Relaxed structures from a DFT study of F on Te's site next to a vacancy of Cd in CdTe (F-43m)

They can include metastable forms and reference structures, such as a clean host or a free molecule. Learned potentials proposed many of the starting structures, and made any amorphous part.

A periodic cell (Cd127FTe127, charge +1), relaxed in DD-r2SCAN (13.3% exact exchange):
255
Lattice="-13.0834 13.0834 13.0834 13.0834 -13.0834 13.0834 13.0834 13.0834 -13.0834" pbc="T T T"
Te 11.465 11.434 -8.198
Te 8.199 14.716 -8.201
Cd 6.556 13.087 -6.558
Cd 6.543 6.551 -6.535
Cd 9.823 9.81 -6.547
Cd 13.085 13.067 -6.542
Cd 6.53 19.61 -6.532
Te 14.717 4.904 -4.898
Te 11.416 8.148 -4.899
Te 4.937 8.246 -4.933
Te 14.712 11.429 -4.906
Te 8.204 11.468 -4.921
Te 4.917 14.707 -4.914
Te 8.185 17.969 -4.918
Te 4.927 21.218 -4.834
Cd 13.083 3.273 -3.264
Cd 19.625 3.27 -3.266
Cd 9.761 6.497 -3.279
Cd 16.357 6.541 -3.269
Cd 3.282 6.692 -3.26
Cd 13.072 9.785 -3.277
Cd 6.565 9.857 -3.27
Cd 9.834 13.089 -3.272
Cd 6.564 16.326 -3.273
Cd 6.374 3.3 -3.174
Cd 3.292 19.541 -3.249
Te 11.423 4.893 -1.641
Te 17.995 4.907 -1.63
Te 4.944 5.125 -1.598
Te 1.608 8.246 -1.604
Te 8.211 8.221 -1.646
Te 14.711 8.165 -1.63
Te 4.909 11.464 -1.632
Te 11.476 11.459 -1.637
Te 1.626 14.707 -1.624
Te 8.203 14.709 -1.623
Te 4.93 17.932 -1.611
Te 1.707 21.218 -1.614
Cd 3.367 3.3 -0.167
Cd 9.764 3.25 -0.032
Cd 16.354 3.263 -0.009
Cd 13.069 6.522 -0.007
Cd 0.006 6.551 0.002
Cd 9.846 9.835 0.001
Cd 16.352 9.8 -0.004
Cd 3.271 9.856 0.024
Cd -0.018 13.087 0.015
Cd 6.546 13.092 0.005
Cd 3.268 16.326 0.023
Cd 0.009 19.61 -0.011
Cd 6.553 19.596 0.012
Cd 6.618 6.661 0.077
Cd -0.27 25.748 0.28
Te 4.897 1.631 1.55
Te 1.667 4.839 1.537
Te 11.419 1.626 1.602
Te 18.007 1.631 1.616
Te 8.178 4.908 1.637
Te 14.711 4.891 1.629
Te -1.639 8.175 1.639
Te 11.448 8.168 1.639
Te 17.972 8.158 1.644
Te 8.178 11.441 1.637
Te 1.623 17.969 1.644
Te 8.188 17.964 1.647
Te 4.915 21.228 1.642
Te 4.895 8.221 1.67
Te 1.62 11.468 1.663
Te -1.66 14.716 1.658
Te 4.917 14.709 1.662
Cd 13.072 -3.227 3.23
Cd 9.781 -0.003 3.24
Cd 6.509 3.25 3.223
Cd 13.071 3.236 3.239
Cd 3.262 6.497 3.219
Cd 13.117 9.782 3.245
Cd 16.361 0.005 3.252
Cd 22.904 -0.011 3.259
Cd 3.291 0.054 3.252
Cd 0.056 3.273 3.257
Cd 19.638 3.266 3.252
Cd 9.818 6.525 3.277
Cd 16.345 6.512 3.279
Cd -0.007 9.81 3.282
Cd 6.542 9.835 3.305
Cd 3.269 13.089 3.294
Cd 9.798 13.077 3.257
Cd -0.017 16.349 3.293
Cd 6.557 16.343 3.295
Cd 3.272 19.599 3.269
Cd 0.033 22.855 3.286
Te 8.173 -4.904 4.906
Te 14.732 -4.839 4.86
Te 4.891 -1.637 4.879
Te 11.427 -1.623 4.886
Te 18.023 -1.622 4.865
Te 1.639 1.629 4.911
Te 8.143 1.626 4.878
Te 14.716 1.624 4.89
Te -1.621 4.894 4.87
Te 4.9 4.893 4.882
Te 11.428 4.852 4.887
Te 17.997 4.887 4.901
Te 1.642 8.148 4.875
Te 14.69 8.139 4.917
Te 8.18 8.168 4.908
Te -1.657 11.434 4.924
Te 11.435 11.395 4.894
Te 4.904 11.459 4.935
Te 1.627 14.721 4.924
Te 8.21 14.717 4.936
Te -1.673 17.977 4.921
Te 4.913 17.977 4.918
Te 1.641 21.223 4.926
Te -4.904 21.258 4.904
Cd -6.263 12.664 6.272
Cd 12.983 -6.372 6.442
Cd 6.539 -6.534 6.542
Cd 3.273 -3.27 6.532
Cd 9.771 -3.227 6.531
Cd 16.366 -3.221 6.519
Cd 6.514 -0.002 6.524
Cd 13.067 0.001 6.526
Cd 9.78 3.236 6.53
Cd 16.354 3.248 6.533
Cd -3.249 3.266 6.526
Cd 3.277 3.273 6.542
Cd 0.012 6.523 6.522
Cd 6.534 6.522 6.528
Cd 13.058 6.466 6.517
Cd 3.264 9.785 6.531
Cd -0.001 13.067 6.544
Cd -3.256 9.772 6.575
Cd 9.786 9.782 6.576
Cd 6.544 13.096 6.554
Cd -3.286 16.356 6.598
Cd 3.27 16.353 6.555
Cd -0.02 19.606 6.555
Cd 16.191 9.647 6.765
Te 14.666 -7.889 8.125
Te 11.458 8.139 8.149
F 14.647 10.404 8.106
Te 8.177 -8.159 8.2
Te 4.904 -4.904 8.178
Te 11.401 -4.838 8.191
Te 8.146 -1.615 8.183
Te 14.711 -1.62 8.17
Te -1.619 1.637 8.169
Te 4.896 1.629 8.179
Te 11.431 1.624 8.175
Te 1.643 4.905 8.176
Te 8.17 4.891 8.17
Te 14.716 4.874 8.174
Te -1.617 8.14 8.183
Te 4.911 8.165 8.17
Te 1.635 11.428 8.171
Te 8.184 11.451 8.188
Te -1.632 14.712 8.181
Te 4.906 14.716 8.192
Te -5.005 17.922 8.209
Te -4.896 11.368 8.273
Cd 13.306 9.647 9.65
Cd 13.301 -9.695 9.752
Cd 9.855 -6.556 9.827
Cd 6.552 -3.289 9.817
Cd 13.06 -3.221 9.825
Cd 3.27 -0.019 9.81
Cd 9.793 0.005 9.82
Cd 16.351 0.006 9.81
Cd 13.074 3.248 9.813
Cd 0.012 3.269 9.812
Cd 6.532 3.263 9.813
Cd -3.273 6.516 9.814
Cd 3.272 6.541 9.816
Cd 9.82 6.512 9.804
Cd -0.01 9.814 9.816
Cd 6.537 9.8 9.811
Cd -3.29 13.137 9.833
Cd 3.268 13.064 9.812
Cd 9.826 13.082 9.803
Cd -6.639 9.822 9.988
Te 11.589 11.37 11.25
Te -8.349 11.563 11.277
Te 11.53 -8.224 11.42
Te 1.649 1.633 11.448
Te 1.636 8.179 11.447
Te 8.186 8.158 11.431
Te -1.664 11.447 11.433
Te -4.992 14.714 11.44
Te 1.636 14.712 11.438
Te 8.192 14.699 11.436
Te 8.196 -4.921 11.457
Te 4.908 -1.652 11.452
Te 11.406 -1.623 11.482
Te 8.157 1.631 11.466
Te -1.624 4.894 11.456
Te 4.911 4.907 11.454
Te 11.442 4.887 11.456
Te -4.901 8.145 11.458
Te 4.909 11.432 11.45
Cd 9.825 -9.811 13.033
Cd -9.638 9.822 12.987
Cd 9.887 9.794 12.978
Cd -6.642 12.942 12.984
Cd 6.552 -6.546 13.089
Cd 9.776 -3.264 13.126
Cd 0.012 0.013 13.086
Cd 6.539 -0.023 13.094
Cd -3.248 3.259 13.099
Cd 3.274 3.27 13.084
Cd 9.793 3.266 13.097
Cd 0 6.549 13.081
Cd 6.547 6.538 13.094
Cd -3.287 9.804 13.085
Cd 3.275 9.795 13.095
Cd -0.019 13.081 13.056
Cd 6.552 13.061 13.081
Te 11.483 -11.454 14.679
Te 8.207 -8.191 14.701
Te 1.645 -1.632 14.727
Te 4.894 1.616 14.734
Te 1.657 4.924 14.719
Te 8.159 4.893 14.749
Te -1.636 8.179 14.715
Te 4.915 8.163 14.738
Te 11.463 8.179 14.699
Te -11.352 11.368 14.73
Te -4.935 11.444 14.691
Te 8.25 11.423 14.654
Te 1.64 11.469 14.688
Te 8.111 -1.66 14.792
Te -1.606 1.634 14.753
Cd -3.284 6.55 16.342
Cd 9.815 6.551 16.346
Cd -6.541 9.804 16.339
Cd 6.583 9.82 16.319
Cd 9.804 -6.532 16.357
Cd 6.435 -3.29 16.43
Cd 3.26 -0.001 16.368
Cd 9.8 -0.011 16.363
Cd 0.029 3.31 16.354
Cd 6.491 3.272 16.368
Cd 3.285 6.528 16.398
Te 8.157 -4.905 18.005
Te 8.136 1.63 18.025
Te 1.707 1.712 18.034
Te -1.641 4.92 17.984
Te 4.707 -1.714 18.131
Te 4.878 4.859 18.072
Cd -0.337 0.346 19.289
Cd -3.272 3.31 19.655
Cd 3.21 3.389 19.843
Te -1.592 1.712 21.332
Te 4.236 1.679 21.89
Te 2.265 1.678 23.862

A periodic cell (Cd127FTe127, charge -1), relaxed in DD-r2SCAN (13.3% exact exchange):
255
Lattice="-13.0834 13.0834 13.0834 13.0834 -13.0834 13.0834 13.0834 13.0834 -13.0834" pbc="T T T"
Cd 13.074 9.812 -9.81
Te 8.173 8.173 -8.174
Te 14.721 8.184 -8.179
Te 11.44 11.452 -8.179
Cd 13.087 6.55 -6.536
Cd 9.807 9.812 -6.539
Cd 6.549 13.084 -6.545
Te 8.175 4.898 -4.9
Te 14.721 4.914 -4.903
Te 4.906 8.171 -4.9
Te 11.445 8.179 -4.902
Te 8.176 11.449 -4.902
Te 14.718 11.444 -4.904
Te 4.913 14.722 -4.907
Te 11.446 14.717 -4.905
Cd 13.087 3.281 -3.259
Cd 19.626 3.286 -3.268
Cd 9.808 6.539 -3.264
Cd 16.352 6.556 -3.263
Cd 6.541 9.805 -3.265
Cd 13.075 9.818 -3.256
Cd 3.279 13.078 -3.273
Cd 9.816 13.079 -3.257
Cd 6.554 16.353 -3.266
Te 4.894 4.884 -1.652
Te 14.728 1.66 -1.613
Te 11.458 4.921 -1.619
Te 17.984 4.919 -1.625
Te 8.178 8.174 -1.624
Te 14.721 8.189 -1.625
Te 4.915 11.453 -1.628
Te 11.447 11.45 -1.619
Te 8.183 14.722 -1.626
Te 4.911 17.994 -1.634
Te 1.668 21.254 -1.629
Cd 3.231 3.164 -0.125
Cd 13.089 0.011 0.007
Cd 19.614 0.012 -0.012
Cd 9.809 3.274 -0.006
Cd 16.343 3.318 0.04
Cd 6.528 6.522 -0.013
Cd 13.087 6.566 0.029
Cd 3.269 9.804 -0.014
Cd 9.811 9.813 0.027
Cd 6.564 13.076 0.021
Cd 3.281 16.346 0
Cd 0.006 19.612 0.014
Cd 13.078 13.082 0.051
Te 1.63 -1.632 1.64
Te 14.715 -1.635 1.643
Te 21.237 -1.623 1.648
Te 4.893 1.63 1.606
Te 17.983 1.647 1.641
Te 11.453 1.651 1.641
Te 1.652 4.844 1.57
Te 8.179 4.909 1.635
Te 4.9 8.166 1.623
Te 1.637 11.444 1.628
Te 4.913 14.721 1.639
Te 1.644 17.986 1.639
Te 14.736 4.972 1.698
Te 11.469 8.206 1.669
Te 8.198 11.459 1.665
Te 11.449 14.712 1.678
Cd 0 3.265 3.243
Cd 6.53 3.268 3.249
Cd 3.259 6.502 3.224
Cd 13.09 -3.284 3.285
Cd 19.611 -3.277 3.28
Cd 3.279 0.005 3.27
Cd 9.816 0.003 3.269
Cd 16.352 0.004 3.273
Cd 22.905 0.014 3.254
Cd 13.084 3.299 3.277
Cd 19.613 3.293 3.274
Cd 9.812 6.567 3.265
Cd 0.003 9.801 3.261
Cd 6.542 9.81 3.256
Cd -3.262 13.083 3.26
Cd 3.275 13.08 3.267
Cd 6.57 16.332 3.293
Cd -0.001 16.351 3.274
Cd 3.28 19.625 3.279
Cd 16.315 6.667 3.378
Cd 12.972 9.938 3.371
Cd 9.908 12.995 3.376
Te 4.913 -1.635 4.903
Te 11.446 -1.636 4.908
Te 17.982 -1.634 4.915
Te 1.631 1.634 4.899
Te 8.177 1.645 4.897
Te 14.714 1.643 4.907
Te 21.26 1.644 4.897
Te -1.631 4.9 4.891
Te 4.9 4.901 4.895
Te 11.463 4.945 4.918
Te 17.976 4.936 4.912
Te 1.644 8.154 4.882
Te 8.172 8.186 4.908
Te -1.626 11.445 4.9
Te 4.905 11.447 4.901
Te -4.88 14.736 4.889
Te 1.638 14.72 4.906
Te 8.203 14.714 4.911
Te -1.629 18.003 4.901
Te 4.913 17.987 4.905
Te 14.736 8.357 5.032
Te 11.606 11.621 5.091
Cd 9.826 9.966 6.391
Cd 3.279 -3.269 6.547
Cd 9.816 -3.285 6.546
Cd 16.349 -3.285 6.545
Cd 0.001 -0.002 6.544
Cd 6.549 0.004 6.541
Cd 13.084 -0.002 6.543
Cd -3.267 3.272 6.539
Cd 3.269 3.268 6.538
Cd 9.821 3.288 6.528
Cd 16.362 3.272 6.537
Cd 0.006 6.535 6.531
Cd -6.543 6.558 6.546
Cd 6.531 6.553 6.529
Cd 13.133 6.588 6.535
Cd -3.265 9.816 6.542
Cd 3.268 9.809 6.524
Cd -6.522 13.104 6.521
Cd 0.005 13.082 6.544
Cd 6.559 13.095 6.53
Cd -3.262 16.365 6.542
Cd 3.276 16.358 6.546
Cd 9.908 16.249 6.63
Te 11.606 14.534 8.004
Te 11.374 8.184 8.105
Te 4.915 -4.913 8.173
Te 11.447 -4.922 8.175
Te 8.176 -1.64 8.176
Te 14.718 -1.638 8.181
Te 4.899 1.627 8.175
Te 11.44 1.638 8.172
Te -4.903 4.913 8.174
Te 1.631 4.899 8.177
Te 8.154 4.894 8.165
Te 14.713 4.902 8.173
Te -8.165 8.196 8.2
Te -1.626 8.174 8.172
Te 4.895 8.177 8.176
Te 1.64 11.446 8.18
Te -4.901 11.452 8.173
Te 8.168 11.452 8.173
Te -1.626 14.726 8.18
Te 4.906 14.724 8.179
Te 8.198 17.96 8.166
Cd 9.826 13.234 9.659
Cd 9.812 -6.569 9.812
Cd 16.331 -6.576 9.782
Cd 6.542 -3.277 9.82
Cd 13.075 -3.286 9.807
Cd 3.265 -0.003 9.827
Cd 9.807 -0.002 9.813
Cd 0.007 3.257 9.826
Cd 6.528 3.262 9.819
Cd 13.073 3.268 9.814
Cd -3.246 6.526 9.815
Cd 3.264 6.54 9.814
Cd 9.78 6.536 9.786
Cd 16.374 6.519 9.779
Cd -6.497 9.793 9.832
Cd 0.007 9.807 9.818
Cd 6.538 9.829 9.796
Cd -3.265 13.083 9.81
Cd 3.268 13.101 9.817
Cd -6.574 16.323 9.785
Cd 12.702 9.489 10.136
Te 11.469 -8.211 11.42
Te 14.721 -4.917 11.436
Te 11.445 -1.64 11.446
Te 14.721 1.638 11.442
Te 4.9 4.906 11.449
Te 11.442 4.924 11.436
Te 8.17 8.184 11.441
Te -8.165 11.426 11.429
Te 4.895 11.449 11.449
Te 11.374 11.52 11.441
Te -4.908 14.721 11.437
Te 8.172 14.717 11.44
Te 8.178 -4.917 11.451
Te 4.906 -1.642 11.454
Te 1.633 1.625 11.464
Te 8.174 1.633 11.452
Te -1.63 4.891 11.46
Te -4.87 8.163 11.462
Te 1.627 8.164 11.461
Te -1.626 11.453 11.452
Cd -13.033 13.089 13.038
Cd 9.812 -9.807 13.059
Cd 13.087 -6.57 13.059
Cd 6.528 -6.528 13.103
Cd 9.808 -3.278 13.087
Cd 3.247 -3.24 13.118
Cd 6.532 -0.002 13.098
Cd 13.087 -0.005 13.075
Cd -3.247 3.245 13.12
Cd 3.264 3.275 13.101
Cd 9.81 3.279 13.077
Cd -6.522 6.535 13.09
Cd 0.007 6.513 13.112
Cd 6.537 6.546 13.08
Cd -9.793 9.846 13.106
Cd -3.246 9.811 13.099
Cd 3.264 9.812 13.085
Cd 9.78 9.84 13.088
Cd -6.544 13.079 13.067
Te 11.463 -11.46 14.68
Te 8.179 -8.177 14.716
Te 4.894 -4.889 14.741
Te 11.458 -4.922 14.705
Te 8.175 -1.642 14.728
Te 4.901 1.634 14.725
Te 11.454 1.641 14.706
Te -4.902 4.9 14.725
Te 8.178 4.912 14.713
Te -8.173 8.175 14.715
Te -1.63 8.165 14.734
Te 4.9 8.176 14.719
Te 11.442 8.19 14.701
Te -4.903 11.451 14.712
Te 1.631 -1.627 14.76
Te 1.618 4.872 14.753
Cd 6.529 3.275 16.35
Cd 9.81 6.549 16.346
Cd 9.809 -6.536 16.351
Cd 6.509 -3.243 16.385
Cd 3.158 0.142 16.416
Cd -3.247 6.505 16.38
Cd 3.264 6.524 16.35
Cd -6.529 9.808 16.355
Cd 0.088 3.157 16.468
Te 8.176 -4.896 17.988
Te 4.889 -1.561 17.975
Te -1.634 4.864 17.997
Te 4.9 4.9 17.991
Te -4.901 8.168 17.987
Te 1.633 8.161 18
Te 1.473 1.457 18.168
Cd 3.158 3.209 19.483
Cd -6.519 6.521 19.633
Cd -0.006 6.49 19.627
Cd 6.532 6.527 19.628
Cd 3.34 -3.08 19.766
Te 4.888 1.65 21.186
Te 1.631 4.865 21.252
F 2.673 -1.729 21.354
Cd 3.339 -0.142 22.705
Cd -0.111 3.171 22.77
Te 1.652 1.509 24.352

A periodic cell (Cd127FTe127, charge +1), relaxed in r2SCAN:
255
Lattice="-13.1149 13.1149 13.1149 13.1149 -13.1149 13.1149 13.1149 13.1149 -13.1149" pbc="T T T"
Te 11.494 11.462 -8.218
Te 8.221 14.752 -8.223
Cd 6.559 6.567 -6.55
Cd 9.847 9.834 -6.563
Cd 6.573 13.119 -6.575
Cd 13.116 13.098 -6.557
Te 14.752 4.917 -4.91
Te 11.442 8.167 -4.91
Te 4.949 8.267 -4.944
Te 8.224 11.497 -4.933
Te 14.747 11.455 -4.917
Te 4.929 14.743 -4.927
Te 8.204 18.013 -4.931
Te 4.94 21.268 -4.844
Cd 13.114 3.282 -3.272
Cd 19.673 3.279 -3.274
Cd 9.782 6.512 -3.287
Cd 16.397 6.557 -3.277
Cd 3.29 6.708 -3.268
Cd 13.103 9.807 -3.285
Cd 6.581 9.881 -3.278
Cd 9.859 13.121 -3.28
Cd 6.581 16.365 -3.281
Cd 3.3 19.586 -3.257
Cd 6.382 3.302 -3.188
Te 8.23 8.241 -1.65
Te 11.45 4.905 -1.645
Te 18.039 4.92 -1.634
Te 4.955 5.136 -1.602
Te 14.747 8.184 -1.634
Te 1.613 8.267 -1.608
Te 4.922 11.493 -1.635
Te 11.504 11.486 -1.641
Te 1.63 14.743 -1.628
Te 8.224 14.744 -1.627
Te 4.942 17.974 -1.615
Te 1.713 21.268 -1.618
Cd 3.369 3.302 -0.176
Cd 9.785 3.257 -0.034
Cd 16.394 3.271 -0.009
Cd 13.1 6.537 -0.007
Cd 0.007 6.567 0.002
Cd 16.392 9.823 -0.004
Cd 3.278 9.881 0.024
Cd 9.87 9.859 0.001
Cd -0.019 13.119 0.016
Cd 6.563 13.124 0.006
Cd 3.276 16.364 0.024
Cd 6.569 19.642 0.012
Cd 6.633 6.677 0.077
Cd -0.267 25.812 0.276
Te 1.672 4.849 1.538
Te 4.908 1.635 1.55
Te 11.445 1.63 1.604
Te 18.051 1.636 1.619
Te 8.197 4.919 1.641
Te 14.746 4.903 1.633
Te -1.642 8.195 1.643
Te 11.476 8.188 1.643
Te 18.017 8.179 1.649
Te 8.198 11.47 1.642
Te 1.626 18.013 1.647
Te 4.927 21.279 1.646
Te 4.907 8.241 1.674
Te 1.624 11.497 1.667
Te 4.93 14.744 1.667
Te -1.666 14.751 1.664
Te 8.208 18.007 1.651
Cd 13.103 -3.234 3.238
Cd 9.803 -0.003 3.247
Cd 13.102 3.242 3.246
Cd 6.522 3.257 3.229
Cd 3.27 6.512 3.225
Cd 16.4 0.006 3.26
Cd 22.962 -0.011 3.264
Cd 3.3 0.056 3.259
Cd 0.057 3.282 3.264
Cd 19.687 3.274 3.259
Cd 9.841 6.541 3.285
Cd 16.386 6.527 3.286
Cd -0.007 9.834 3.29
Cd 13.149 9.806 3.252
Cd 6.557 9.859 3.313
Cd 3.277 13.121 3.302
Cd 9.825 13.108 3.269
Cd -0.018 16.389 3.301
Cd 6.574 16.382 3.304
Cd 3.279 19.646 3.277
Cd 0.034 22.913 3.291
Te 8.193 -4.915 4.918
Te 14.767 -4.849 4.872
Te 4.902 -1.641 4.889
Te 11.453 -1.627 4.897
Te 18.067 -1.626 4.876
Te 1.642 1.633 4.923
Te 8.16 1.63 4.889
Te 14.75 1.628 4.901
Te -1.625 4.907 4.881
Te 4.911 4.905 4.893
Te 11.454 4.862 4.898
Te 18.041 4.898 4.912
Te 1.647 8.167 4.886
Te 8.199 8.188 4.919
Te 14.724 8.156 4.929
Te 11.464 11.421 4.907
Te -1.662 11.462 4.937
Te 4.916 11.487 4.947
Te 1.631 14.757 4.936
Te 8.232 14.753 4.949
Te -1.677 18.021 4.933
Te 4.925 18.021 4.93
Te -4.915 21.31 4.916
Te 1.644 21.275 4.936
Cd -6.282 12.697 6.291
Cd 13.013 -6.386 6.456
Cd 3.281 -3.278 6.547
Cd 9.794 -3.234 6.547
Cd 16.406 -3.228 6.534
Cd 6.528 -0.002 6.539
Cd 13.098 0.001 6.542
Cd 9.802 3.242 6.546
Cd -3.256 3.274 6.541
Cd 16.393 3.256 6.548
Cd 0.012 6.54 6.537
Cd 6.549 6.538 6.543
Cd 13.089 6.479 6.532
Cd 3.272 9.808 6.546
Cd 6.556 -6.551 6.558
Cd 3.284 3.282 6.558
Cd 19.66 6.542 6.566
Cd -3.267 9.798 6.592
Cd 9.809 9.806 6.592
Cd -0.001 13.098 6.559
Cd 6.56 13.129 6.57
Cd -3.294 16.397 6.615
Cd 3.278 16.393 6.571
Cd -0.021 19.654 6.57
Cd 16.228 9.667 6.783
Te 14.702 -7.908 8.145
F 14.681 10.441 8.124
Te 8.198 -8.179 8.219
Te 4.916 -4.916 8.197
Te 11.429 -4.849 8.211
Te 8.165 -1.618 8.202
Te 14.746 -1.624 8.189
Te -1.622 1.642 8.189
Te 4.907 1.633 8.198
Te 11.457 1.628 8.194
Te 1.646 4.918 8.196
Te 8.189 4.903 8.19
Te 14.751 4.885 8.194
Te -1.622 8.161 8.202
Te 4.922 8.185 8.19
Te 11.485 8.156 8.167
Te 1.639 11.456 8.191
Te 8.203 11.479 8.208
Te -1.635 14.748 8.201
Te 4.918 14.752 8.212
Te -5.02 17.964 8.23
Te -4.909 11.396 8.297
Cd 13.34 9.667 9.671
Cd 13.342 -9.721 9.782
Cd 9.881 -6.573 9.85
Cd 6.569 -3.297 9.84
Cd 13.091 -3.228 9.849
Cd 3.278 -0.02 9.834
Cd 9.816 0.005 9.843
Cd 16.391 0.006 9.834
Cd 0.012 3.278 9.836
Cd 6.547 3.271 9.837
Cd 13.104 3.255 9.837
Cd -3.281 6.531 9.837
Cd 9.843 6.527 9.829
Cd 3.279 6.557 9.841
Cd -0.011 9.838 9.839
Cd 6.553 9.824 9.835
Cd 3.276 13.095 9.836
Cd 9.851 13.115 9.826
Cd -3.299 13.171 9.858
Cd -6.656 9.846 10.016
Te 11.621 11.397 11.272
Te -8.376 11.595 11.297
Te 11.56 -8.245 11.447
Te 8.217 -4.933 11.484
Te 4.92 -1.656 11.479
Te 11.433 -1.626 11.51
Te 1.654 1.637 11.476
Te 8.176 1.635 11.494
Te -1.628 4.906 11.483
Te 4.923 4.92 11.483
Te 11.469 4.898 11.484
Te -4.912 8.164 11.486
Te 1.639 8.199 11.475
Te 8.206 8.179 11.46
Te -1.669 11.475 11.46
Te 4.921 11.459 11.479
Te -5.008 14.75 11.467
Te 1.64 14.748 11.465
Te 8.212 14.734 11.463
Cd -9.657 9.846 13.016
Cd 9.916 9.821 13.006
Cd -6.661 12.97 13.012
Cd 9.85 -9.835 13.063
Cd 6.569 -6.56 13.121
Cd 0.012 0.014 13.118
Cd 6.555 -0.023 13.126
Cd -3.254 3.267 13.132
Cd 3.282 3.279 13.116
Cd 9.815 3.274 13.13
Cd 13.123 6.542 13.103
Cd -0.001 6.565 13.114
Cd 6.563 6.555 13.127
Cd -3.295 9.828 13.117
Cd 3.282 9.818 13.127
Cd -0.02 13.113 13.087
Cd 6.568 13.092 13.113
Cd 9.798 -3.271 13.159
Te 11.512 -11.479 14.713
Te 8.228 -8.21 14.736
Te 11.491 8.199 14.734
Te -4.949 11.472 14.724
Te 1.644 11.497 14.723
Te 8.271 11.451 14.687
Te 8.129 -1.665 14.829
Te 1.65 -1.636 14.762
Te -1.609 1.638 14.79
Te 4.905 1.619 14.77
Te 1.661 4.936 14.756
Te 8.178 4.905 14.786
Te -1.64 8.2 14.751
Te 4.926 8.182 14.775
Te -11.376 11.396 14.764
Cd 9.827 -6.547 16.396
Cd 3.267 0 16.409
Cd 9.821 -0.011 16.405
Cd 0.031 3.315 16.398
Cd 6.505 3.28 16.408
Cd 3.292 6.542 16.439
Cd -3.291 6.566 16.382
Cd 9.838 6.568 16.385
Cd -6.556 9.828 16.378
Cd 6.601 9.844 16.356
Cd 6.448 -3.294 16.474
Te 8.176 -4.916 18.049
Te -1.645 4.931 18.028
Te 8.155 1.635 18.07
Te 1.715 1.717 18.081
Te 4.889 4.87 18.118
Te 4.714 -1.718 18.179
Cd -0.334 0.345 19.339
Cd -3.275 3.315 19.704
Cd 3.225 3.394 19.899
Te -1.592 1.717 21.388
Te 4.252 1.665 21.938
Te 2.266 1.665 23.924
